Simulation summary

* monoclinic Hf0.5Zr0.5O2, space group P21/c, doped with zinc (3.12% of cation sites) and containing 1.56% compensating oxygen vacancies, coherent with the (001) plane of the polar phase at -2% biaxial strain, in its own most stable orientation, one SQS supercell (Zr16Hf15ZnO63): HSE06 on r2SCAN+rVV10 geometries (remark: not checked against measurements) energy referenced to the polar Pca21 film -50.3 meV per formula unit
* antipolar orthorhombic (Pbca) HfO2 doped with 6.25 cat.% Y, charge-compensated by oxygen vacancies on 1.56% of the O sites, coherent with the (001) plane of the polar phase at +1% biaxial strain, in its own most stable orientation, one SQS supercell (Hf30Y2O63): r2SCAN (remark: not checked against measurements) energy referenced to the polar Pca21 film -14.2 meV per formula unit
* Pca2₁ HfO2 with 6.25% La on cation sites, compensated by vacancies on 1.56% of O sites, coherent with the (111) plane of the polar phase at +1% biaxial strain, in its own most stable orientation, one SQS supercell (Hf30La2O63): LDA (remark: not checked against measurements) energy referenced to the polar Pca21 film 0.0 meV per formula unit
* antipolar orthorhombic (Pbca) HfO2 doped with 3.12 cat.% Be, charge-compensated by oxygen vacancies on 1.56% of the O sites, coherent with the (111) plane of the polar phase at 0% biaxial strain, in its own most stable orientation, one SQS supercell (Hf31BeO63): HSE06 on r2SCAN+rVV10 geometries (remark: not checked against measurements) energy referenced to the polar Pca21 film -5.4 meV per formula unit
* antipolar orthorhombic (Pbca) HfO2 with Al on 12.5% of the cation sites and compensating vacancies on 3.12% of the O sites, clamped to the polar phase's (001) plane at -2% biaxial strain, in its own lowest orientation, one quasi-random Hf28Al4O62 cell: PBEsol (remark: not checked against measurements; a more distorted form of the stress-free polar phase is lower) energy referenced to the polar Pca21 film -24.0 meV per formula unit
* P42/nmc tetragonal ZrO2, Zn on 3.12% of cation sites, compensating O vacancies on 1.56% of O sites, coherent with the (111) plane of the polar phase at +2% biaxial strain, in its own most stable orientation, one SQS supercell (Zr31ZnO63): PBEsol (remark: the same calculation in r2SCAN+rVV10 missed its lab check; the tetragonal cell is distorted, and is tetragonal only on average) energy referenced to the polar Pca21 film -1.5 meV per formula unit
* antipolar orthorhombic (Pbca) ZrO2 doped with 6.25 cat.% Ga, charge-compensated by oxygen vacancies on 1.56% of the O sites, coherent with the (001) plane of the polar phase at -3% biaxial strain, in its own most stable orientation, one SQS supercell (Zr30Ga2O63): r2SCAN+rVV10 (remark: not checked against measurements) energy referenced to the polar Pca21 film -64.4 meV per formula unit
* tetragonal (P42/nmc) Hf0.5Zr0.5O2 with Ba on 3.12% of the cation sites and compensating vacancies on 1.56% of the O sites, clamped to the polar phase's (111) plane at +1% biaxial strain, in its own lowest orientation, one quasi-random Zr16Hf15BaO63 cell: HSE06 on r2SCAN+rVV10 geometries (remark: the same calculation in r2SCAN+rVV10 missed its lab check; the tetragonal cell is distorted, and is tetragonal only on average) energy referenced to the polar Pca21 film 49.0 meV per formula unit
* antipolar orthorhombic (Pbca) HfO2 with La on 6.25% of the cation sites and Nb on 6.25% of the cation sites, clamped to the polar phase's (001) plane at 0% biaxial strain, in its own lowest orientation, one quasi-random Hf28La2Nb2O64 cell: r2SCAN (remark: not checked against measurements) energy referenced to the polar Pca21 film -10.3 meV per formula unit
* La- and Ta-codoped o-ZrO2 (Pca2₁), La at 6.25% and Ta at 6.25% of the cation sublattice, coherent with the (001) plane of the polar phase at +2% biaxial strain, in its own most stable orientation, one SQS supercell (Zr28La2Ta2O64): HSE06 on r2SCAN+rVV10 geometries (remark: not checked against measurements) energy referenced to the polar Pca21 film -10.8 meV per formula unit
* tetragonal (P42/nmc) ZrO2 with La on 6.25% of the cation sites and Nb on 6.25% of the cation sites, clamped to the polar phase's (001) plane at 0% biaxial strain, in its own lowest orientation, one quasi-random Zr28La2Nb2O64 cell: HSE06 on r2SCAN+rVV10 geometries (remark: the same calculation in r2SCAN+rVV10 missed its lab check) energy referenced to the polar Pca21 film 8.8 meV per formula unit
* monoclinic Hf0.5Zr0.5O2, space group P21/c, doped with beryllium (3.12% of cation sites) and containing 1.56% compensating oxygen vacancies, coherent with the (001) plane of the polar phase at -2% biaxial strain, in its own most stable orientation, one SQS supercell (Zr16Hf15BeO63): PBEsol (remark: not checked against measurements) energy referenced to the polar Pca21 film -48.1 meV per formula unit
* Pca2₁ Hf0.5Zr0.5O2 with 6.25% Al on cation sites, compensated by vacancies on 1.56% of O sites, coherent with the (001) plane of the polar phase at +1% biaxial strain, in its own most stable orientation, one SQS supercell (Hf15Zr15Al2O63): r2SCAN+rVV10 (remark: not checked against measurements) energy referenced to the polar Pca21 film -5.0 meV per formula unit
* antipolar orthorhombic (Pbca) Hf0.5Zr0.5O2 with Sc on 12.5% of the cation sites and compensating vacancies on 3.12% of the O sites, clamped to the polar phase's (111) plane at -2% biaxial strain, in its own lowest orientation, one quasi-random Hf14Zr14Sc4O62 cell: LDA (remark: not checked against measurements; the polar phase is strongly distorted) energy referenced to the polar Pca21 film 5.3 meV per formula unit
* P42/nmc tetragonal ZrO2, Er on 6.25% of cation sites, compensating O vacancies on 1.56% of O sites, coherent with the (111) plane of the polar phase at +2% biaxial strain, in its own most stable orientation, one SQS supercell (Zr30Er2O63): r2SCAN (remark: the same calculation in r2SCAN+rVV10 missed its lab check; the tetragonal cell is distorted, and is tetragonal only on average) energy referenced to the polar Pca21 film -6.7 meV per formula unit
* Pca2₁ HfO2 with 6.25% Sn on the cation sites, coherent with the (001) plane of the polar phase at -2% biaxial strain, in its own most stable orientation, one SQS supercell (Hf30Sn2O64): PBEsol (remark: not checked against measurements) energy referenced to the polar Pca21 film -21.7 meV per formula unit
* polar orthorhombic (Pca21) HfO2 with Gd on 12.5% of the cation sites and compensating vacancies on 3.12% of the O sites, clamped to the polar phase's (001) plane at +2% biaxial strain, in its own lowest orientation, one quasi-random Hf28Gd4O62 cell: r2SCAN+rVV10 (remark: not checked against measurements) energy referenced to the polar Pca21 film -17.1 meV per formula unit
* antipolar orthorhombic (Pbca) HfO2 with Ba on 6.25% of the cation sites and compensating vacancies on 3.12% of the O sites, clamped to the polar phase's (001) plane at 0% biaxial strain, in its own lowest orientation, one quasi-random Hf30Ba2O62 cell: PBEsol (remark: not checked against measurements) energy referenced to the polar Pca21 film -23.2 meV per formula unit
* antipolar orthorhombic (Pbca) HfO2 doped with 6.25 cat.% Nd, charge-compensated by oxygen vacancies on 1.56% of the O sites, coherent with the (001) plane of the polar phase at -2% biaxial strain, in its own most stable orientation, one SQS supercell (Hf30Nd2O63): PBEsol (remark: not checked against measurements) energy referenced to the polar Pca21 film -38.5 meV per formula unit
* monoclinic (P21/c) Hf0.5Zr0.5O2 with Sr on 6.25% of the cation sites and compensating vacancies on 3.12% of the O sites, clamped to the polar phase's (001) plane at 0% biaxial strain, in its own lowest orientation, one quasi-random Hf15Zr15Sr2O62 cell: r2SCAN (remark: not checked against measurements) energy referenced to the polar Pca21 film -23.4 meV per formula unit
* tetragonal (P42/nmc) HfO2 with Ca on 6.25% of the cation sites and compensating vacancies on 3.12% of the O sites, clamped to the polar phase's (001) plane at +2% biaxial strain, in its own lowest orientation, one quasi-random Hf30Ca2O62 cell: PBEsol (remark: the same calculation in r2SCAN+rVV10 missed its lab check; the tetragonal cell is distorted, and is tetragonal only on average) energy referenced to the polar Pca21 film 5.7 meV per formula unit
* P42/nmc tetragonal Hf0.5Zr0.5O2, Lu on 6.25% of cation sites, compensating O vacancies on 1.56% of O sites, coherent with the (001) plane of the polar phase at -2% biaxial strain, in its own most stable orientation, one SQS supercell (Hf15Zr15Lu2O63): LDA (remark: the same calculation in r2SCAN+rVV10 missed its lab check) energy referenced to the polar Pca21 film -5.2 meV per formula unit
* P42/nmc tetragonal ZrO2, Ba on 6.25% of cation sites, compensating O vacancies on 3.12% of O sites, coherent with the (111) plane of the polar phase at -2% biaxial strain, in its own most stable orientation, one SQS supercell (Zr30Ba2O62): LDA (remark: the same calculation in r2SCAN+rVV10 missed its lab check; the tetragonal cell is distorted, and is tetragonal only on average) energy referenced to the polar Pca21 film -36.9 meV per formula unit
* tetragonal (P42/nmc) Hf0.5Zr0.5O2 with Mg on 6.25% of the cation sites and compensating vacancies on 3.12% of the O sites, clamped to the polar phase's (111) plane at +2% biaxial strain, in its own lowest orientation, one quasi-random Hf15Zr15Mg2O62 cell: HSE06 on r2SCAN+rVV10 geometries (remark: the same calculation in r2SCAN+rVV10 missed its lab check; the tetragonal cell is distorted, and is tetragonal only on average) energy referenced to the polar Pca21 film -7.0 meV per formula unit
* antipolar orthorhombic (Pbca) ZrO2 with Sc on 12.5% of the cation sites and compensating vacancies on 3.12% of the O sites, clamped to the polar phase's (111) plane at 0% biaxial strain, in its own lowest orientation, one quasi-random Zr28Sc4O62 cell: r2SCAN (remark: not checked against measurements; the polar phase is strongly distorted) energy referenced to the polar Pca21 film -1.4 meV per formula unit
* P42/nmc tetragonal Hf0.5Zr0.5O2, Sr on 3.12% of cation sites, compensating O vacancies on 1.56% of O sites, coherent with the (111) plane of the polar phase at 0% biaxial strain, in its own most stable orientation, one SQS supercell (Zr16Hf15SrO63): r2SCAN (remark: the same calculation in r2SCAN+rVV10 missed its lab check; the tetragonal cell has distorted in this method) energy referenced to the polar Pca21 film 38.5 meV per formula unit
* monoclinic HfO2, space group P21/c, doped with yttrium (12.5% of cation sites) and containing 3.12% compensating oxygen vacancies, coherent with the (001) plane of the polar phase at -2% biaxial strain, in its own most stable orientation, one SQS supercell (Hf28Y4O62): HSE06 on r2SCAN+rVV10 geometries (remark: not checked against measurements) energy referenced to the polar Pca21 film -23.0 meV per formula unit
* HfO2, tetragonal, S.G. P42/nmc, cation sites 6.25% Y and 6.25% Nb, coherent with the (001) plane of the polar phase at -2% biaxial strain, in its own most stable orientation, one SQS supercell (Hf28Y2Nb2O64): PBEsol (remark: the same calculation in r2SCAN+rVV10 missed its lab check; the tetragonal cell is distorted, and is tetragonal only on average) energy referenced to the polar Pca21 film 30.9 meV per formula unit